formula, symmetry, case, theory, remark, result
bulk PbF2, Fm-3m, etch reaction PbF2(s) + HBr(g) → PbFBr(g) + HF(g), r²SCAN+rVV10, -, energy change of the overall reaction per etched atom 2.00 eV
fcc Cu Σ27(115)[1-10] symmetric tilt grain boundary with a solute Mo atom, -, "substituted for Cu where the boundary is most open, one solute atom per 1.00 nm² of grain boundary", r2SCAN meta-GGA, this method missed its lab check, segregation energy ΔE_seg from a bulk Cu substitutional site (negative if bound) -0.46 eV
alpha-Al2O3, R-3c, "Ir on Al's site, charge -2, spin 1, about C3 symmetry, nucleus: O with 3 Al at 1.78 to 1.91 Å and 1 Ir at 2.32 Å, 2.32 Å from the atom with the most spin, mean of 3 alike", HSE06 hybrid DFT, this charge is never the stable one, principal component of A(¹⁷O) with the smallest absolute value -33.7 MHz; ¹⁷O HFC principal value A_ii (second largest in magnitude) -33.8 MHz; oxygen-17 hyperfine interaction tensor eigenvalue farthest from zero -52.2 MHz; core-polarization contribution to the ¹⁷O isotropic hyperfine coupling constant 4.18 MHz
disilicon dinitride oxide, Cmc2_1, "Sc_{Si}, total magnetic moment 1 μB for q = 0 and 0 μB for q = -1", r2SCAN meta-GGA, such values missed their lab check, "accepting-mode phonon energy ħΩ for charge state 0, along the 0/-1 configuration coordinate 26 meV; E(q = -1, R_eq of q = 0) − E(q = -1, R_eq of q = -1) 0.59 eV; Huang–Rhys S of the final charge state -1 after a vertical transition at the geometry of charge state 0 9.8; accepting-mode phonon energy ħΩ for charge state -1, along the 0/-1 configuration coordinate 45 meV; PL band width W(0 K) for electron capture by the 0 state 0.56 eV"
a-InGaZnO4 surface at a coverage of 6.9 OH/nm², -, "band of the O-H stretch of hydrogen-bonded OH bonded to Hf and In (one mode per cell) at the reacting site before the step O-H* + O-HfCl3* → (O)2HfCl2* + HCl (earlier: HfCl4 binds at O-H and loses Cl as HCl), in-plane cell area of 1.2 nm²", DFT (PBEsol), "one small patch, and a learned potential made the glass", average length of the bonds undergoing the stretching vibration 1.036 Å
gallium monoarsenide, -, "Be_{Ga}-N_{As} associate, defect charge of -1", r2SCAN meta-GGA, -, average net Bader charge of 3 gallium atoms at a distance of 2.5 Å from the defect centre 0.87 e; average net Bader charge of 3 arsenic atoms at a distance of 3.0 Å from the defect centre -0.86 e; average net Bader charge of 6 arsenic atoms at a distance of 4.0 Å from the defect centre -0.68 e; average net Bader charge of 5 gallium atoms at a distance of 4.2 Å from the defect centre 0.65 e; average net Bader charge of 2 arsenic atoms at a distance of 4.7 Å from the defect centre -0.68 e
an O vacancy near the interface of HfO2/SiO2 on Si(001) (model 2), -, "3.7 Å into the amorphous HfO2 from interface 3, the second interface of SiO2 with HfO2, at a site bonded to 3 Hf", r2SCAN meta-GGA, one site in one model; one charge is only metastable; a lower structure may be missing; the same calculation in HSE06 missed its lab check, +2/+1 CTL with respect to the VBM of Si 0.88 eV; +2/0 CTL with respect to the VBM of Si 0.87 eV
baddeleyite (zirconium(IV) oxide), -, "Ge_{Zr}-Si_{Zr} associate, charge +1, C1 symmetry, local vibrational mode: the highest of 3, mainly a stretch of O-Si", HSE06 at r²SCAN's lattice, "its lab check passed, but had no case like this", harmonic frequency ω 953 cm-1
"thermal ALD of MoSi2 on Mo/Si-terminated tetragonal MoSi2(110) from Mo(CO)6, then Si3H8", -, "doses: 10 Pa for 2 s then 100 Pa for 10 s, with 5 s purges", a mean-field microkinetic model on rev-vdW-DF2 (worse than guessing on published processes), "this model missed its lab check; growth from the precursor alone may be false; the model has no sink for the precursor's carbon, so any that stays limits growth; no growth of MoSi2, with solid SiO2 favoured; that may be false, as this functional puts deposition too far uphill", net Mo growth per cycle at 200 °C 0.070 atoms/nm²; net Si growth per cycle at 200 °C 0.14 atoms/nm²
strontium difluoride, Fm-3m, "(110) surface plane, fluorite, relaxed 1×1 slab, thickness 16.4 Å, interlayer spacing at the cut 2.05 Å, mixed Sr–F termination on both faces, F at a depth of 2.05 Å from the outermost atom", r2SCAN meta-GGA, -, outward relaxation relative to the bulk-terminated position -0.01 Å; in-plane shift Δr_∥ from the bulk lattice site 0.00 Å; q_Bader -0.85 e; minimum F-Sr distance 2.403 Å
amorphous In-Zn oxide (In:Zn = 1:3), -, "O atom (neighbours Zn at 1.96 Å (which has 4 O), Zn at 2.01 Å (4 O), Zn at 2.03 Å (4 O), In at 2.14 Å (5 O)), defect-free, quenched sample 7", r²SCAN ΔSCF, not checked against measurements; a learned potential made the glass, O 1s core-level binding energy shift relative to the O average in the defect-free film 0.51 eV
"SiO2(101) (α-cristobalite, 4.9 single silanols/nm²)", -, "reaction La-O-H* + Zr(NMe2)4 → La-O-Zr(NMe2)3* + HNMe2 (next cycle's ligand exchange; following O-H* + LaCp3 → O-La(C5H5)2* + CpH and then O-La(C5H5)2* + H2O → O-La(C5H5)(OH)* + CpH and then O-La(C5H5)(OH)* + H2O → O-La(OH)2* + CpH; the grafted La is bonded to two O and two OH of the surface), in-plane supercell area of 1.63 nm²", rev-vdW-DF2//r²SCAN+rVV10, r2SCAN+rVV10 missed its lab check on barriers; a barrierless path may exist; a lower path may exist; the starting surface has a lower form, "transition-state energy relative to the separated reactants -1.59 eV; reverse barrier from the adsorbed products 1.18 eV; effective activation barrier E_eff (maximum height of any state above any preceding state, desorption included) 1.03 eV"
"Si3Ge:Tl (P-4m2, [Tl] = 3.8×10²⁰ cm⁻³, 1.04% of Si sites)", -, "ordered alloy, periodic neutral dopants, 2Si+2Ge neighbor site, undoped r2SCAN lattice parameters, site sym. mm2, w/o SOC", TASK on r²SCAN geometries, "not checked against measurements; another form is close in energy, and other methods may prefer it; the mass is rough, as the band is strongly mixed", zone-folding-corrected Fermi velocity ratio v_F(doped)/v_F(undoped band) 0.88
uncovered (0001) face of ruthenium, -, "gain peak (mostly the rock of CH3 bonded to N; the 3rd highest in wavenumber of 3 such) in the infrared difference spectrum (after less before, reacting groups only, field normal to the surface, 20 cm-1 line width) of the step Hf(NMe2)4 → Hf(NMe2)3* + NMe2*, in-plane cell area of 1.0 nm²", r²SCAN+rVV10, not checked against measurements; the product may have lower forms, increase in infrared intensity per cell (equivalent single line of the same height) 1.8 km/mol
one W atom on free-standing monolayer 1T-HfS2 with one S vacancy in the upper face, -, at its deepest site, r²SCAN+rVV10, -, height relative to the layer mid-plane (negative below) -1.78 Å; Bader partial charge of tungsten 0.32 e; Hirshfeld moment on W 1.00 μB; M_tot 2 μB; minimum W–S distance 2.31 Å; minimum W–Hf distance 2.80 Å
amorphous In-Ga oxide (In:Ga = 1:5), -, "O atom (neighbours Ga at 1.82 Å (which has 4 O), Ga at 1.86 Å (5 O), Ga at 2.10 Å (5 O); 2.21 Å from the defect) at an O vacancy (charge +2; the missing O was bonded to 3 Ga; nearest metals Ga at 2.0 Å, Ga at 2.0 Å, Ga at 2.3 Å, Ga at 2.8 Å and Ga at 3.0 Å), 1 eV broadening, energy scale calibrated to ZnO's measured peak", LAK with a full core hole on r²SCAN geometries, not checked against measurements; a learned potential made the glass, "X-ray absorption cross-section σ at O K-edge peak 1 of 3 0.94 Mb; X-ray absorption cross-section σ at the 2nd of 3 O K-edge peaks 0.91 Mb; O K-edge XAS peak height (absolute cross section, 3rd of 3 peaks) 0.48 Mb"
*Si2H6 → *SiH3SiH2 + *H on Ir(211) predosed with fluorine to 12.8 atoms nm⁻², -, in-plane cell area 1.09 nm², r²SCAN+rVV10//rev-vdW-DF2, "not checked against measurements; the layer rearranges into a higher form than its reference, and a lower one may exist; a pose with a barely broken bond is lower; an adsorbed state may be short-lived; it may split as it lands; an adsorbate has partly split", reaction energy for separately adsorbed reactants and products -1.75 eV
4H-carborundum, P6_3mc, "Mg_{Si}-O_{C} associate, 4H polytype, charge +1, spin 1/2, on the hexagonal site of C and the quasi-cubic site of Si, about C1 symmetry, nucleus: Si with 4 C at 1.85 to 1.89 Å, 1.85 Å from the atom with the most spin, the higher in isotropic coupling's size of 2 such", HSE06 hybrid DFT, the isotropic part lacks core polarization, isotropic HFCC of ²⁹Si 28.9 MHz; anisotropic HF interaction constant b for ²⁹Si (defined by A∥ = a + 2b) -0.82 MHz
"bare tetragonal SrTiO3(001), TiO2-ended", -, "etch step CHF3(g) → CHF2 (on 1 O and 1 Ti) + F (on 1 Ti) (CHF3 breaking its C-F bond), 1.21 nm² cell", transition-state theory on ωB97M-V//r²SCAN+rVV10, not checked against measurements, "log10 of the rate of passing over the activation barrier in s⁻¹ per available site, gas reactant at 1 Torr, 25 °C -14.1; log10 of the rate of passing over the activation barrier in s⁻¹ per available site, gas reactant at 1 Torr, 250 °C -7.5; log10 of the rate of passing over the activation barrier in s⁻¹ per available site, gas reactant at 1 Torr, 600 °C -3.8; log10 of the surface reaction rate constant in s⁻¹ at 25 °C, from the adsorbed state -12.9; log10 of the surface reaction rate constant in s⁻¹ at 250 °C, from the adsorbed state -2.1; log10 of the surface reaction rate constant in s⁻¹ at 600 °C, from the adsorbed state 3.7"
"Re transport along the coincidence interface of Ru(0001) with TiN(111), Ti-terminated", -, "coincidence-site match of 16:13 surface cells, θ = 13.9°, TiN strain 0.3%, 0.3%", DFT (PBEsol), the same calculation in r2SCAN missed its lab check; an idealized interface, "ΔE_seg (reference: most stable solute site in bulk Ru, negative = segregation favored) -0.06 eV"
non-crystalline GeO2, -, "reaction Ge-O + NH3 → Ge-NH2 + H-O of one molecule with one Ge-O bond, at one typical 1.76 Å bond, attacked Ge bonded to O at 1.76, 1.76, 1.76 and 1.77 Å, leaving O bonded to 2 Ge at 126° to the bond", rev-vdW-DF2 on r²SCAN+rVV10 geometries, not checked against measurements; a learned potential made the glass; other bonds change too; includes a lasting rearrangement of the glass, energy of the molecular precursor state relative to the gas-phase molecule plus the empty glass -0.98 eV
A-type lanthanum sesquioxide, -, "Co_{La}, charge +3, spin 5/2, about Cs symmetry, nucleus: Co with 4 O at 1.79 to 1.83 Å, part of the defect and with the most spin", DD-PBE0 on HSE06 geometries, "a lower, rearranged state exists", integrated spin magnetization in the atom's Voronoi volume 3.235 electrons
α-gallium sesquioxide, -, Be_{Ga}, DD-RSH-CAM, the carriers may be the host's own; a charge may not be stable; this method missed its lab check, maximum stable charge state 3 e
monoclinic hafnium(IV) oxide, P2_1/c, "Al_{Hf}-Nb_{Hf} associate, charge +1, spin 1/2, about C1 symmetry, nucleus: O with 1 Al at 1.84 Å and 2 Hf at 2.04 to 2.14 Å, 2.65 Å from the atom with the most spin", DD-PBE0 on HSE06 geometries, "a lower, rearranged state exists", isotropic part of the ¹⁷O hyperfine tensor -8.25 MHz; ¹⁷O anisotropic HFCC A_aniso (A∥ = A_iso + 2A_aniso) -7.96 MHz; e²qQ/h for ¹⁷O -1.17 MHz; integrated spin magnetization in the atom's Voronoi volume 0.045 electrons
Ti-O bond breaking by H2O in the water-solvated Ti(OH)F2-OTi(OH)3 cluster model of TiO2, -, "hydrolysis in pure water, 3 additional explicit water molecules", ωB97M-V/SMD//B3LYP-D4, "this method missed its lab check; includes the metal's uptake of water; the metal may hold too few waters; forms with a further bridge, which can be much lower, were left out", "free energy of the pre-reaction complex with respect to the isolated reactants at 25 °C -28.1 kJ/mol; Gibbs energy of the activated complex for titanium–oxygen bond rupture minus that of the isolated reactants at 25 °C 12.8 kJ/mol; relative free energy of the product complex (PC) at 25 °C, with the sum of the isolated reactants set to zero -5.5 kJ/mol"
AlN(0001) with OH (θ = 3/4) and H2O (θ = 1/4) coadsorbed on separate top-layer Al atoms, -, "surface O atom (bonded to 2 H; accepting an H bond from O, donating 2 H bonds to O; 1.5 Å above the adsorbate-free surface's top heavy atom) beside reacted acetic acid (split into C2H3O2 (on Al) and H (on O)), at a coverage of 1.00/nm²", r²SCAN ΔSCF on r²SCAN+rVV10 geometries, "its lab check passed, but had no case like this; the slab has an unscreened polarization field; the surface is metastable, as it has a lower form; the slab's own field lowers the top's lines by roughly 0.55 eV against the substrate's; other products may be lower", "O 1s BE (vs. E_vac of the adsorbate-free surface, one-point calibration to experiment) 537.53 eV"
β-Si3N4(0001) with 6.0 NH2 and 6.0 NH per nm², -, "band of the antisymmetric N-H stretch of weakly hydrogen-bonded NH2 bonded to Hf and Si (one mode per cell) at the reacting site after the step N-H* + HfCl4 → N-HfCl3* + HCl, 1.5 nm² cell", r²SCAN+rVV10, such values missed their lab check in r2SCAN+rVV10; the product may have lower forms; rough for a hydrogen-bonded group, anharmonic frequency (Morse estimate) 3397 cm-1
Si vacancy close to the SiO2/strained Si0.75Ge0.25(110) interface (in-plane lattice constant of Si), -, "d = 8.7 Å from interface 1 into Si0.75Ge0.25, NN: 4 Si", r2SCAN meta-GGA, one site in one model; one charge is only metastable; the defect moves or rebonds away from this site; a nearby site is lower; a lower state of another sort isn't counted; its rebonding leaves an atom further out short of a bond; not converged with the cell's size; the same calculation in HSE06 missed its lab check, defect transition level (-2/-3) above E_V of Si0.75Ge0.25 1.21 eV
clean C54-TiSi2(001), -, "C atom (bonded to 3 H and B, and to Ti of the surface; one of 2 alike) of intact adsorbed BMe3, at a coverage of 0.64/nm²", r²SCAN ΔSCF on r²SCAN+rVV10 geometries, "its lab check passed, but had no case like this; the thin slab distorts; the surface is metastable, as it has a lower form; a bond of the surface opens", BE(C 1s) relative to the Fermi edge with single-line experimental calibration 284.33 eV
the reaction Cu(hfac)(cod)* → Cu(cyclo[CH2CH2CHCHCH2CHCHCH])(hfac)* + H* on Al-terminated θ-CuAl2(001) precovered with 1.6 hfac per nm², -, "1.83 nm² cell, cod: 1,5-cyclooctadiene, hfac: hexafluoroacetylacetonate", harmonic transition-state theory on RPBE//rev-vdW-DF2, "the surface itself rearranges; the layer rearranges into a higher form than its reference, and a lower one may exist; an adsorbed state may be short-lived; it may split as it lands; the barrier may be far too high, as the path may not begin at the reactant's lowest pose; the barrier may be too low, as DFT didn't follow the whole path; may be too fast, as any rise to the separated fragments isn't counted; the reactant is unbound in this method, so this means little", log10 of the rate constant of the forward reaction in s⁻¹ at 200 °C -2.2; log10 of the rate constant of the forward reaction in s⁻¹ at 300 °C 0.6; log10 of the rate constant of the forward reaction in s⁻¹ at 400 °C 2.6
uncovered (110) face of molybdenum, -, "band of the in-plane vibration of H bonded to three Mo (mixed with the up-and-down vibration of H bonded to three Mo; the lower in wavenumber of 2 such; one mode per cell) at the reacting site before the step NMe2* + H* → HNMe2 (earlier: HNMe2 dissociates at a bond to H), in-plane cell area of 1.1 nm²", r²SCAN+rVV10, such values missed their lab check in r2SCAN+rVV10, harmonic frequency ω 783 cm-1; harmonic vibrational frequency upon H-to-D isotopic substitution 554 cm-1
rutile TiO2, P42/mnm, "Ni on Ti's site, net spin 0 μB at charge 0 and 1 μB at charge -1", DD-r²SCAN, the same atoms are lower as another defect; the spin is unsure; a lower electronic state was found; depends on the cell's size; such values missed their lab check, "E(q = 0, R_eq of q = -1) − E(q = 0, R_eq of q = 0) 0.99 eV; Huang–Rhys S of the final charge state 0 after a vertical transition at the geometry of charge state -1 27; accepting-mode phonon energy ħΩ for charge state 0, along the 0/-1 configuration coordinate 30 meV; E(q = -1, R_eq of q = 0) − E(q = -1, R_eq of q = -1) 1.04 eV; Huang–Rhys S of the final charge state -1 after a vertical transition at the geometry of charge state 0 27; accepting-mode phonon energy ħΩ for charge state -1, along the 0/-1 configuration coordinate 32 meV"